Calculated properties

Formula; Space group; System; Theory; Remark; Result
ZrCp(NMe2)3 adsorbed on hydroxylated wurtzite ZnO(0001), with 5.6 bridging OH per nm²; -; molecular adsorbate, areal density 0.92 nm⁻²; ωB97M-V//r²SCAN+rVV10; "not checked against measurements; partly dissociated, with a bond stretched by over 18%; the slab has an unscreened polarization field; a bond of the surface opens"; adsorption energy, defined as E(adsorbate/surface) − E(surface) − E(free adsorbate) -2.47 eV
cubic Ni1 Si2; Fm-3m; Be impurity, chemical potentials bounded by the elemental phases or spontaneous vacancy formation, competing compounds not considered; PBEsol on r²SCAN geometries; not checked against measurements; "equilibrium Ea for interstitial diffusion from the ground-state site, Ni-rich 4.37 eV; equilibrium Ea for interstitial diffusion from the ground-state site, Si-rich 3.70 eV"
hydroxylated m-ZrO2 ((-111)) with surface densities of 2.3 terminal OH, 2.3 bridging OH and 2.3 H2O per nm²; -; reaction O-H* + Sn(NMe2)4 → O-Sn(NMe2)3* + HNMe2 (first ligand exchange), 1.33 nm² surface cell; rev-vdW-DF2//r²SCAN+rVV10; not checked against measurements; "reactant adsorption energy (negative if bound) -1.08 eV; reaction energy ΔE, separated reactants → separated products -0.25 eV; E(separated products, best site found) − E(separated reactants) -1.26 eV; reaction energy ΔE, separated reactants → adsorbed products (before desorption) -1.14 eV; energy of desorption of the gaseous product 0.90 eV"
indium gallium oxide (amorphous, 2 In per 1 Ga); -; "Ga atom (bonded to 4 O; 3.59 Å from the defect) at an O vacancy (charge 0; the missing O was bonded to 2 In and 2 Ga; nearest metals Ga at 1.6 Å, Ga at 1.7 Å, In at 2.6 Å, In at 2.8 Å and Ga at 3.4 Å)"; r2SCAN; "such values missed their lab check; a learned potential made the glass; includes a lasting rearrangement of the glass"; "⁷¹Ga NMR quadrupolar coupling parameter C_Q 22.8 MHz; quadrupole asymmetry parameter η 0.32"
cuprite (Cu2O); -; H_i-Cl_O complex, charge -2, C1 symmetry, local vibrational mode: the 3rd highest of 3; PBEsol at r²SCAN's lattice; the structure may be metastable in r2SCAN; harmonic wavenumber 958 cm⁻¹
hydroxylated (-111) face of monoclinic-phase HfO2 with singly coordinated OH at 2.3 nm⁻² and bridging OH at 2.3 nm⁻²; -; band of the Mo-O stretch of O bonded to Mo (one mode per cell) at the reacting site after the step O-H* + O-MoO2Cl* → (O)2MoO2* + HCl (earlier: MoO2Cl2 binds at O-H and loses Cl as HCl), cell area 1.3 nm²; r²SCAN+rVV10; "other bonds also changed, which the equation doesn't show; the product may have lower forms"; "average length of the bonds undergoing the stretching vibration 1.684 Å; Cartesian IFC between the bonded atoms in the bond direction 49.9 eV/Å²"
Hf(MeCp)2 adsorbed on Hf/N-terminated HfN(100); -; -; rev-vdW-DF2; -; "shortest Hf–N bond length between adsorbate and surface 2.21 Å; shortest bond from adsorbate Hf to surface Hf 3.29 Å; shortest C–Hf bond length between adsorbate and surface 2.50 Å; shortest H–Hf bond length between adsorbate and surface 2.22 Å; longest hafnium-carbon bond length in the adsorbate 2.69 Å; longest C-C bond length in the adsorbate 1.50 Å"
initially bare cubic TaN(100), after replacing 2.6 N per nm² by 2 O each; -; 0.77 nm² cell; RPBE//r²SCAN+rVV10; "a rebuilt layer, which a real surface needn't reach; r2SCAN+rVV10's magnetism here may be an artefact; the starting surface has a lower form"; "φ 4.22 eV; work function change relative to the unmodified surface 1.28 eV"
first transition state in the aqueous cleavage of the Si-H bond of SiH2(CH3)-H (a cluster model of hydrogen-rich SiC or SiCO) by HF2⁻; -; "3 further explicit waters, etchant at 1 mol/L, associative path; at this point: Si-F forms"; ωB97M-V/SMD//B3LYP-D4; -; "Si–H(leaving group) Wiberg bond index 0.81; IAO net charge q(Si) of the central atom 0.84 e; leaving H atom charge (IAO) -0.27 e; Si-F WBO (bond being formed) 0.17"
H interstitial defect in amorphous InGaZnO4, cooling rate = 270 K/ps; -; n = 32 electron-trap sites, EF = E_CBM; DD-PBE0; a learned potential made the glass; fraction of sites with stable charge state -1 22 %
indium zinc oxide (amorphous, 2 In per 1 Zn); -; O atom (bonded to 3 In at 2.06 to 2.09 Å), quenched structure 8, no defects; LAK on r²SCAN geometries; "such values missed their lab check; a learned potential made the glass"; ¹⁷O quadrupolar coupling constant C_Q 4.72 MHz
first intermediate for Si-Ge bond breaking with aqueous OH⁻ as the etching species (SiGe represented by the Si(GeH3)(OH)2-GeH3 cluster); -; "6 further explicit waters, etchant at 1 mol/L, associative path; at this point: adduct"; B3LYP-D4/C-PCM; -; r(Si–Ge_leaving) 2.436 Å
the reaction N2H4* → NH2NH* + H* on Ru(0001) precovered with 2.9 tmm per nm²; -; 1.02 nm² cell, tmm: trimethylenemethane; rev-vdW-DF2; -; "length of the breaking N-H bond in the transition state 1.48 Å; magnitude of the imaginary vibrational wavenumber at the saddle point, slab kept rigid 1164 cm⁻¹; net QTAIM charge on the adsorbate in the transition state -0.21 e; zero-point energy contribution to the forward activation barrier -0.28 eV"
AlN(10-10) surface with every topmost Al capped by one NH2 and every topmost N by one H; -; "C atom (in C2H5Zn; bonded to 2 H, C and Zn) of the adsorbed product of the step N-H* + ZnEt2 → N-ZnEt* + C2H6, coverage 1.08 × 10¹⁴ cm⁻²"; PBEsol ΔSCF on r²SCAN+rVV10 geometries; "not checked against measurements; the product may have lower forms"; core-level C 1s binding-energy shift relative to C bonded to 2 H, C and Zn in gaseous ZnEt2 -1.50 eV
bare Ag(111); -; ordered monolayer of the thiol C6HF5S (R-SH → RS* + ½ H2, R = pentafluorophenyl), 2.78 molecules per nm², 1 per cell; BEEF-vdW on rev-vdW-DF2 geometries; not checked against measurements; Φ_bare 4.65 eV
cubic Mo; Im-3m; isolated [100] nanowire with a diameter of 1.95 nm, made, 60 atoms in one repeat length; RPBE on rescaled r²SCAN geometries; this method missed its lab check on elements' work functions; WF 3.98 eV